Calculated properties

compound & system & functional & remark & result \\
\hline
gas-phase reaction of Ga(CH3)3 with (CH3)3CNH2 to form Ga((CH3)3CNH)(CH3)2 by proton transfer and CH4 elimination & - & ωB97M-V//ωB97X-D3(BJ) & - & reaction enthalpy at 298 K -64.6 kJ/mol; Gibbs energy of reaction at 100 °C and 1 bar -49.8 kJ/mol; Gibbs energy of reaction at 200 °C and 1 bar -45.8 kJ/mol; Gibbs energy of reaction at 300 °C and 1 bar -41.7 kJ/mol; Gibbs energy of reaction at 400 °C and 1 bar -37.5 kJ/mol \\
the gas-phase oxidative addition MoHCp(CO)2 + CH4 → MoH2(CH3)Cp(CO)2 & - & PBE0-D3(BJ)//ωB97X-D3(BJ) & the same calculation in ωB97M-V missed its lab check on transition metals' reaction enthalpies; the path may end in a higher isomer of the product & reaction enthalpy at 298 K -15.1 kJ/mol \\
the gas-phase oxidative addition MoHCp(CO)2 + H2 → MoH3Cp(CO)2 & - & CCSD(T)//ωB97X-D3(BJ) & the same calculation in ωB97M-V missed its lab check on transition metals' reaction enthalpies & reaction enthalpy at 298 K -114.3 kJ/mol \\
homogeneous gas reaction Al(C2H5)3 + CF3 → Al(CH3CH)(C2H5)2 + CHF3 (abstraction route) & - & ωB97M-V//ωB97X-D3(BJ) & - & reaction enthalpy at 298 K -59.3 kJ/mol; Gibbs energy of reaction at 100 °C and 1 bar -61.3 kJ/mol; Gibbs energy of reaction at 200 °C and 1 bar -61.9 kJ/mol; Gibbs energy of reaction at 300 °C and 1 bar -62.6 kJ/mol; Gibbs energy of reaction at 400 °C and 1 bar -63.2 kJ/mol \\
reaction of gaseous Mo(CH2CHCH2)Cp(CO)2 with TiCl4 to give MoCpCl(CO)2 and Ti(CH2CHCH2)Cl3 & - & PW6B95-D3(BJ)//ωB97X-D3(BJ) & not checked against measurements & reaction enthalpy at 298 K 141.8 kJ/mol \\
the gas-phase ligand exchange SnHCl3 + AlH3 → SnH2Cl2 + AlH2Cl & - & r2SCAN-D4//ωB97X-D3(BJ) & not checked against measurements & reaction enthalpy at 298 K -86.8 kJ/mol \\
gas-phase ligand exchange W((CH3)3CN)2(N(CH3)2)2 + AlH3 → WH((CH3)3CN)2(N(CH3)2) + AlH2(N(CH3)2) & - & PW6B95-D3(BJ)//ωB97X-D3(BJ) & not checked against measurements & reaction enthalpy at 298 K -34.9 kJ/mol \\
gas-phase proton-transfer ligand exchange between Si(CH3)3(N(CH3)2) and CH3CH2OH forming Si(CH3)3(OCH2CH3) + HN(CH3)2 & - & r2SCAN-D4//ωB97X-D3(BJ) & - & reaction enthalpy at 298 K -53.4 kJ/mol \\
protolytic elimination of HCl from WH2Cl4 + H2 to form WH3Cl3 in the gas phase & - & CCSD(T)//ωB97X-D3(BJ) & the same calculation in ωB97M-V missed its lab check on transition metals' reaction enthalpies & reaction enthalpy at 298 K 27.1 kJ/mol \\
the gas-phase insertion SiHCl3 + GeH2 → GeH2ClSiHCl2 & - & ωB97M-V//ωB97X-D3(BJ) & - & reaction enthalpy at 298 K -134.3 kJ/mol; Gibbs energy of reaction at 100 °C and 1 bar -81.5 kJ/mol; Gibbs energy of reaction at 200 °C and 1 bar -66.6 kJ/mol; Gibbs energy of reaction at 300 °C and 1 bar -51.7 kJ/mol; Gibbs energy of reaction at 400 °C and 1 bar -36.8 kJ/mol \\
reaction of SiH2I2 with Si2Cl6 to form SiHI2SiCl3 and SiHCl3 in the gas phase & - & CCSD(T)//ωB97X-D3(BJ) & not checked against measurements & reaction enthalpy at 298 K -13.0 kJ/mol \\
gas-phase reaction MoOF4 + Si(OSiH3)3 → MoF4 + Si(O)(OSiH3)3 & second reactant: a molecular model of an E′ centre, which is a threefold Si with an unpaired electron; surface modeled: silica & PBE0-D3(BJ)//ωB97X-D3(BJ) & not checked against measurements; the pair has a much lower bound form, so the molecule may stay on the site instead & reaction enthalpy at 298 K 71.2 kJ/mol \\
homogeneous gas reaction WO2Cl2 + GeH4 → W(GeH3O)(OH)Cl2 (addition route) & - & PW6B95-D3(BJ)//ωB97X-D3(BJ) & not checked against measurements; strong spin-orbit coupling is left out & reaction enthalpy at 298 K 74.2 kJ/mol \\
insertion reaction TaBr5 + GeH2 → Ta(GeH2Br)Br4 in the gas phase & - & ωB97M-V//ωB97X-D3(BJ) & this method missed its lab check on transition metals' reaction enthalpies; the bond is only partly broken in the product & reaction enthalpy at 298 K -161.3 kJ/mol; Gibbs energy of reaction at 100 °C and 1 bar -101.4 kJ/mol; Gibbs energy of reaction at 200 °C and 1 bar -85.0 kJ/mol; Gibbs energy of reaction at 300 °C and 1 bar -68.6 kJ/mol; Gibbs energy of reaction at 400 °C and 1 bar -52.4 kJ/mol \\
gas-phase reaction cyclo[CH2CH2CHCHCHCHCHCH] → cyclo[CCCH2CH2CHCHCHCH] + H2 & - & ωB97M-V//PBE0-D3(BJ) & not checked against measurements & reaction enthalpy at 298 K 139.6 kJ/mol \\
gas-phase protolysis TaH3Cp2 + HBr → TaH2Cp2Br + H2 & - & ωB97M-V//ωB97X-D3(BJ) & this method missed its lab check on transition metals' reaction enthalpies & reaction enthalpy at 298 K -85.6 kJ/mol; Gibbs energy of reaction at 100 °C and 1 bar -73.7 kJ/mol; Gibbs energy of reaction at 200 °C and 1 bar -70.4 kJ/mol; Gibbs energy of reaction at 300 °C and 1 bar -67.3 kJ/mol; Gibbs energy of reaction at 400 °C and 1 bar -64.3 kJ/mol \\
MoO2F2(g) + (CH3)3CNH2(g) → MoO2((CH3)3CNH)F(g) + HF(g) & - & ωB97M-V//ωB97X-D3(BJ) & this method missed its lab check on transition metals' reaction enthalpies & reaction enthalpy at 298 K 21.5 kJ/mol; Gibbs energy of reaction at 100 °C and 1 bar 32.0 kJ/mol; Gibbs energy of reaction at 200 °C and 1 bar 35.3 kJ/mol; Gibbs energy of reaction at 300 °C and 1 bar 38.5 kJ/mol; Gibbs energy of reaction at 400 °C and 1 bar 41.6 kJ/mol \\
gas-phase protolysis TaH3Cp2 + CH3C(O)OH → TaH2(CH3C(O)O)Cp2 + H2 & - & r2SCAN-D4//ωB97X-D3(BJ) & the same calculation in ωB97M-V missed its lab check on transition metals' reaction enthalpies & reaction enthalpy at 298 K -52.4 kJ/mol \\
reaction of Al(CH3)2Cl with Si2Cl6 to form Al(SiCl3)(CH3)2 and SiCl4 in the gas phase & - & r2SCAN-D4//ωB97X-D3(BJ) & not checked against measurements & reaction enthalpy at 298 K 70.8 kJ/mol \\
gas-phase oxidative addition Ru(acac)2(CO) + SiH2Cl2 → RuH(SiHCl2)(acac)2(CO) & acac: acetylacetonate & PW6B95-D3(BJ)//ωB97X-D3(BJ) & the same calculation in ωB97M-V missed its lab check on transition metals' reaction enthalpies; the bond is only partly broken in the product & reaction enthalpy at 298 K -80.1 kJ/mol \\
gas-phase oxidative addition Ir(EtCp)(CO) + CH3OH → IrH(CH3O)(EtCp)(CO) & - & ωB97M-V//ωB97X-D3(BJ) & this method missed its lab check on transition metals' reaction enthalpies; strong spin-orbit coupling is left out & reaction enthalpy at 298 K -146.6 kJ/mol; Gibbs energy of reaction at 100 °C and 1 bar -73.7 kJ/mol; Gibbs energy of reaction at 200 °C and 1 bar -53.8 kJ/mol; Gibbs energy of reaction at 300 °C and 1 bar -34.0 kJ/mol; Gibbs energy of reaction at 400 °C and 1 bar -14.4 kJ/mol \\
protolytic elimination of CH4 from W(CH3)5F + HF to form W(CH3)4F2 in the gas phase & - & CCSD(T)//ωB97X-D3(BJ) & the same calculation in ωB97M-V missed its lab check on transition metals' reaction enthalpies & reaction enthalpy at 298 K -146.9 kJ/mol \\
gas-phase protolysis Ru(Me-amd)2(CO)2 + H2O2 → Ru(Me-amd)(OOH)(CO)2 + HMe-amd & HMe-amd: N,N'-dimethylacetamidine, Me-amd: N,N'-dimethylacetamidinate & ωB97M-V//ωB97X-D3(BJ) & this method missed its lab check on transition metals' reaction enthalpies & reaction enthalpy at 298 K 64.9 kJ/mol; Gibbs energy of reaction at 100 °C and 1 bar 57.2 kJ/mol; Gibbs energy of reaction at 200 °C and 1 bar 53.2 kJ/mol; Gibbs energy of reaction at 300 °C and 1 bar 49.0 kJ/mol; Gibbs energy of reaction at 400 °C and 1 bar 44.4 kJ/mol \\
gas-phase ligand-exchange reaction Sn(CH3)4 + BH3 → SnH(CH3)3 + BH2CH3 & - & CCSD(T)//ωB97X-D3(BJ) & not checked against measurements & reaction enthalpy at 298 K -22.6 kJ/mol \\